Computed values

1. wurtzite CdO, hexagonal wurtzite as starting point: DFT-PBEsol polycrystalline shear modulus in the Voigt-Reuss-Hill approximation 16.02 GPa, Hill Young's modulus EH 45.67 GPa, elastic stiffness constant C11 136.4 GPa, elastic stiffness constant C12 104.8 GPa, elastic stiffness constant C13 90.95 GPa, elastic stiffness constant C33 103.2 GPa
2. monoclinic Y₂Fe₂CGe₂ (space group C2/m): MACE-MPA-0 (machine-learned potential) polycrystalline shear modulus in the Voigt-Reuss-Hill approximation 57.04 GPa, Hill Young's modulus EH 144.9 GPa, VRH Poisson's ratio 0.270, longitudinal sound velocity vl (polycrystalline) 5.263 km/s, vt (polycrystal) 2.954 km/s, θD from elastic constants 386.7 K
3. tetragonal Ta₂CoSi₂ (space group P4/mbm): PET-OMat-S (machine-learned potential) polycrystalline shear modulus in the Voigt-Reuss-Hill approximation 115.3 GPa, Hill Young's modulus EH 291.3 GPa, elastic stiffness constant C11 345.5 GPa, elastic stiffness constant C12 146.5 GPa, elastic stiffness constant C13 141.8 GPa, elastic stiffness constant C33 297.8 GPa
4. cubic TaNi₂ (space group Fd3̄m): EAM (force field) polycrystalline shear modulus in the Voigt-Reuss-Hill approximation 70.67 GPa, Hill Young's modulus EH 186.4 GPa, elastic stiffness constant C11 248.9 GPa, elastic stiffness constant C12 133.2 GPa, elastic stiffness constant C44 80.81 GPa, VRH Poisson's ratio 0.319
5. cubic Cs₂KAsF₆ (space group Fm3̄m): DFT-r2SCAN polycrystalline shear modulus in the Voigt-Reuss-Hill approximation 17.84 GPa, Hill Young's modulus EH 46.30 GPa, elastic stiffness constant C11 75.63 GPa, elastic stiffness constant C12 19.31 GPa, elastic stiffness constant C44 13.04 GPa
6. monoclinic Ba₆Au₃Sb₂As (space group C2/m), C2/m ordered phase: DFT-PBEsol polycrystalline shear modulus in the Voigt-Reuss-Hill approximation 19.83 GPa, Hill Young's modulus EH 50.67 GPa, maximum zone-centre phonon frequency ω_max of the modelled cell 121.9 cm-1, E − E(Immm ordering) 0.459 meV atom⁻¹, VRH Poisson's ratio 0.278, longitudinal sound velocity vl (polycrystalline) 2.938 km/s
7. Cs2SnBr4I2 (space group I4/mmm): BEEF-vdW polycrystalline shear modulus in the Voigt-Reuss-Hill approximation 4.54 GPa, Hill Young's modulus EH 11.68 GPa, elastic stiffness constant C11 15.79 GPa, elastic stiffness constant C12 4.57 GPa, elastic stiffness constant C13 7.31 GPa
8. Al7As4Sb3 (space group R3): SevenNet-l3i5 (machine-learned potential) polycrystalline shear modulus in the Voigt-Reuss-Hill approximation 24.45 GPa, Hill Young's modulus EH 64.51 GPa, elastic stiffness constant C11 94.86 GPa, elastic stiffness constant C12 43.28 GPa, elastic stiffness constant C13 39.85 GPa, elastic stiffness constant C33 99.38 GPa